{"formula": "barium magnesium fluoride", "sg": "Cmc2_1, #36", "case": "(010)-oriented surface, film 21.9 angstroms in thickness", "xc": "BEEF-vdW", "remark": "doubtful: it includes the strain energy of another functional's geometry", "surface energy per unit area [J/m^2]": 0.4}
{"formula": "Pb5SSe2Te2", "sg": "I4mm, #107", "case": "(010)-oriented surface, film 9.3 angstroms in thickness", "xc": "GGA-PBEsol", "surface energy per unit area [J/m^2]": 0.2}
{"formula": "Ba2PoMnO6", "sg": "Fm-3m, #225", "case": "(110)-oriented surface, film 8.7 angstroms in thickness", "xc": "r2SCAN+rVV10", "remark": "not the ground state; doubtful: it includes the strain energy of another functional's geometry", "surface energy per unit area [J/m^2]": 1.5}
{"formula": "Cs3Rb2I5", "sg": "C2/m, #12", "case": "(100)-oriented surface, film 7.6 angstroms in thickness", "xc": "HISS", "remark": "doubtful: it includes the strain energy of another functional's geometry", "surface energy per unit area [J/m^2]": 0.2}
{"formula": "Hf4Se", "sg": "I-42d, #122", "case": "(100)-oriented surface, film 16.5 angstroms in thickness", "xc": "HSEsol", "remark": "doubtful: it includes the strain energy of another functional's geometry", "surface energy per unit area [J/m^2]": 1.8}
{"formula": "Sc3Te2Se2", "sg": "C2/m", "case": "(110) surface, 11.1 Å film", "xc": "HSE06 hybrid DFT", "remark": "doubtful: it includes the strain energy of another functional's geometry", "surface energy per unit area [J/m^2]": 0.6}
{"formula": "Li4IrO5", "sg": "I4/m, #87", "case": "(110)-oriented surface, film 9.4 angstroms in thickness", "xc": "r2SCAN meta-GGA", "surface energy per unit area [J/m^2]": 0.6}
{"formula": "SrNiCuSi", "sg": "P-6m2, #187", "case": "(11-20)-oriented surface, film 8.1 angstroms in thickness", "xc": "GAM", "remark": "doubtful: it includes the strain energy of another functional's geometry", "surface energy per unit area [J/m^2]": 1.1}
{"formula": "Sc5Si3", "sg": "I4/mcm, #140", "case": "(101)-oriented surface, film 11.9 angstroms in thickness", "xc": "HSE06 hybrid DFT", "remark": "doubtful: it includes the strain energy of another functional's geometry", "surface energy per unit area [J/m^2]": 1.4}
{"formula": "YAuCuIn", "sg": "F-43m, #216", "case": "(110)-oriented surface, film 7.1 angstroms in thickness", "xc": "r2SCAN+SOC", "remark": "doubtful: it includes the strain energy of another functional's geometry", "surface energy per unit area [J/m^2]": 1.1}
{"formula": "Ti2IrSi2", "sg": "C2/m, #12", "case": "(010)-oriented surface, film 3.9 angstroms in thickness", "xc": "GGA-PBEsol", "surface energy per unit area [J/m^2]": 2.4}
{"formula": "Ti2CuH2", "sg": "I4/mmm", "case": "(100) surface, 4.7 Å film", "xc": "r2SCAN+rVV10", "surface energy per unit area [J/m^2]": 2.2}
{"formula": "CsThS2F", "sg": "P2_1/m, #11", "case": "(010)-oriented surface, film 10.4 angstroms in thickness", "xc": "GGA-PBEsol", "surface energy per unit area [J/m^2]": 0.7}
{"formula": "Ti2Se", "sg": "C2/m, #12", "case": "(110)-oriented surface, film 9.8 angstroms in thickness", "xc": "r2SCAN meta-GGA", "surface energy per unit area [J/m^2]": 1.4}
{"formula": "triclinic copper(II) tungstate", "sg": "P-1, #2", "case": "(110)-oriented surface, film 10.3 angstroms in thickness", "xc": "r2SCAN meta-GGA", "remark": "not the ground state", "surface energy per unit area [J/m^2]": 0.9}
{"formula": "MnCo4", "sg": "I4/m, #87", "case": "(100)-oriented surface, film 8.2 angstroms in thickness", "xc": "GGA-PBEsol", "surface energy per unit area [J/m^2]": 3.4}